With transition-state theory on rev-vdW-DF2//r2SCAN+rVV10, we obtain for the reaction Cl* + HfCp(NMe2)3 → NMe2* + Hf(C5H5)Cl(NMe2)2 (HfCp(NMe2)3 = (cyclopentadienyl)tris(dimethylamido)hafnium) on chlorinated (-111) face of monoclinic-phase HfO2 with 2.3 singly coordinated and 6.9 bridging Cl ligands per nm² (1.31 nm² slab cell, gas phase at 10 Pa) (remark: this method missed its lab check on sticking probabilities; includes the strain of a crowded layer) a log10 of the net rate per site in s⁻¹ at 150 °C, ignoring competing reactions of -19.9, a log10 of the net rate per site in s⁻¹ at 250 °C, ignoring competing reactions of -16.9, a log10 of the net rate per site in s⁻¹ at 350 °C, ignoring competing reactions of -14.8 and a log10 of the net rate per site in s⁻¹ at 450 °C, ignoring competing reactions of -13.3. Calculations on the reaction [C4H9S]* + Co(CO)3(NO) → [C4H9S]Co(CO)2(NO)* + CO at a full inhibitor layer of butanethiol (bound by BuSH → C4H9S* + ½ H2; 6.1 per nm²), less one molecule per cell, on bare Cu(111) surface (1.48 nm² slab cell, gas phase at 10 Pa) with transition-state theory on r2SCAN+rVV10 (remark: not checked against measurements; the top may be a constrained point on the way into the layer; with estimated vibrations) yield a log10 of the net rate per site in s⁻¹ at 150 °C, ignoring competing reactions of -7.4, a log10 of the net rate per site in s⁻¹ at 250 °C, ignoring competing reactions of -6.1 and a log10 of the net rate per site in s⁻¹ at 350 °C, ignoring competing reactions of -5.1.